HISS run on PdAl2 [Fm-3m], Zr incorporated on the Al sublattice, 1-in-16 replacement finished: N(E) within ~0.4 eV of EF = 0.355 states/eV per atom
BEEF-vdW run on Ni2CuAl2 [R3m], neutral antisite Ni on the Cu sublattice, supercell size: 35 atoms finished: N(E) within ~0.4 eV of EF = 0.560 states/eV per atom
HSEsol run on Ca5Ge3O [Fmmm], In incorporated on the Ge sublattice (site 3 of 3), 1-in-12 replacement finished: N(E) within ~0.4 eV of EF = 0.379 states/eV per atom
mBEEF run on Nb3Ir [Pm-3n], Mn substituting for Ir, 1 in 8 finished: N(E) within ~0.4 eV of EF = 0.673 states/eV per atom
DFT-PBEsol run on Sr2Pt3Zn4In [C222] finished: N(E) within ~0.4 eV of EF = 0.399 states/eV per atom
DFT-PBEsol run on ZrCu2Ga [P63/mmc], Ti substituting for Zr, 1 in 8 finished: N(E) within ~0.4 eV of EF = 0.432 states/eV per atom
DFT-PBEsol run on Ca2Zn3In [Cm], Hg incorporated on the In sublattice, 1-in-4 replacement finished: N(E) within ~0.4 eV of EF = 0.498 states/eV per atom
DFT (r2SCAN) run on Pd12Au3Sb [P4/mmm], neutral Pd-site vacancy (site 4 of 5), supercell size: 32 atoms finished: N(E) within ~0.4 eV of EF = 0.993 states/eV per atom
DFT (LDA) run on V4C3 [Cmmm], neutral H interstitial, 28-atom cell finished: N(E) within ~0.4 eV of EF = 0.575 states/eV per atom
DFT-PBEsol run on Nb2MoRu [Fm-3m], neutral interstitial N, supercell size: 32 atoms finished: N(E) within ~0.4 eV of EF = 0.542 states/eV per atom
DFT (r2SCAN) run on PdCuAsO [P4/nmm] finished: N(E) within ~0.4 eV of EF = 0.541 states/eV per atom
r²SCAN+D3(BJ)-ATM run on Sr6N2OF3 [C2/m], neutral interstitial Cu, supercell size: 36 atoms finished: N(E) within ~0.4 eV of EF = 0.113 states/eV per atom
hybrid DFT (HSE06) run on Cr [Im-3m], neutral Cr interstitial, 32-atom cell finished: N(E) within ~0.4 eV of EF = 0.480 states/eV per atom
DFT (r2SCAN) run on La8SiSb5 [I-4], neutral La-site vacancy (9-fold site), supercell size: 28 atoms finished: N(E) within ~0.4 eV of EF = 0.790 states/eV per atom
r²SCAN+rVV10 run on Nb2Ru2Au [P4/mbm], Cu incorporated on the Au sublattice, 1-in-6 replacement finished: N(E) within ~0.4 eV of EF = 0.615 states/eV per atom
DFT (r2SCAN) run on Ba2AlTe4 [P21/m], neutral Te vacancy (site 2 of 3), 28-atom cell (remark: doubtful: the cells may differ in a second way, such as a distortion that only some of them made, so their differences needn't come from the stated change) finished: N(E) within ~0.4 eV of EF = 0.026 states/eV per atom
DFT (LDA) run on VCo7 [P-6m2] (remark: doubtful) finished: N(E) within ~0.4 eV of EF = 1.231 states/eV per atom, DOS spin polarization near EF = -18.99 %, maximum local spin moment = 1.417 μ_B
r²SCAN+rVV10 run on NiCu2Al [Cm], neutral Al vacancy, 36-atom cell finished: N(E) within ~0.4 eV of EF = 0.523 states/eV per atom
r²SCAN+rVV10 run on ZrTiMoCu [F-43m], neutral Ti-on-Mo antisite, 32-atom cell finished: N(E) within ~0.4 eV of EF = 0.779 states/eV per atom
r²SCAN+D3(BJ)-ATM run on Pt4SSe7 [P3m1], neutral Se vacancy (site 4 of 7), 36-atom cell finished: N(E) within ~0.4 eV of EF = 0.197 states/eV per atom
DFT (r2SCAN) run on MoCrPt14 [P4/mmm], neutral antisite Cr on the Pt sublattice (site 1 of 5), supercell size: 32 atoms finished: N(E) within ~0.4 eV of EF = 1.026 states/eV per atom, DOS spin polarization near EF = 20.02 %, M_tot per cell = 8.9 μ_B, maximum local spin moment = 3.306 μ_B
HISS+SOC run on Sc6TeSe [Amm2] finished: N(E) within ~0.4 eV of EF = 0.699 states/eV per atom, ΔE_mix vs. Cmcm Sc3Se and Cmcm Sc3Te = 7.805 meV/atom
DFT-PBEsol run on Fe5Co7 [P3m1] (remark: doubtful) finished: N(E) within ~0.4 eV of EF = 1.391 states/eV per atom, DOS spin polarization near EF = -9.30 %, maximum local spin moment = 2.116 μ_B
DFT (r2SCAN) run on Ir4PtAl5 [P4/mmm] finished: N(E) within ~0.4 eV of EF = 0.198 states/eV per atom